Computed values

Task: estimate the r²SCAN+rVV10 result for HfS2 (hafnium disulfide) (space group #164) (1T, shear along [1-100] on (0001), with the other stress components fully relaxed) (remark: the indices depend on the axes' setting, which may be turned 180° about c from the usual one).
Answer: strain energy (at 10.5% shear strain) 4.8 meV/atom and strain energy (at 14% shear strain) 6.6 meV/atom

Q: What does DFT-r2SCAN give for BeCu (space group #221) (tensile axis ∥ [110], all other σ_ij = 0) (remark: past the first instability in r2SCAN)?
A: The strain energy (at 22.5% tensile strain) is 255.5 meV/atom and the strain energy (at 25% tensile strain) is 299.2 meV/atom.